Computed values

We ran HSE on substitutional cadmium (CdC) in cubic diamond (C) (charge -1, spin 1/2, about C3v symmetry, nucleus: C with 4 C at 1.52 to 1.54 Å, 3.67 Å from the atom with the most spin, mean of 3 alike) and found that its ¹³C Fermi contact term a is 6.65 MHz, its ¹³C anisotropic hyperfine parameter b (A∥ = a + 2b) is 1.29 MHz, its ∫(ρ↑ − ρ↓) dV over the atom's Voronoi cell is 0.008 electrons, its s-orbital spin population in the atom's PAW sphere is 0.001 electrons and its p-projected spin magnetization within the atom's PAW sphere is 0.005 electrons. We ran DD-PBE0 on HSE06 geometries on an iron-on-silicon substitution (FeSi) in 3C-SiC (3C polytype, charge -1, spin 5/2, about Td symmetry, nucleus: C with 4 Si at 1.88 to 1.89 Å, 3.61 Å from the atom with the most spin, mean of 12 alike) and found that its ¹³C Fermi contact term a is -0.20 MHz, its ¹³C anisotropic hyperfine parameter b (A∥ = a + 2b) is 0.32 MHz and its ∫(ρ↑ − ρ↓) dV over the atom's Voronoi cell is 0.003 electrons.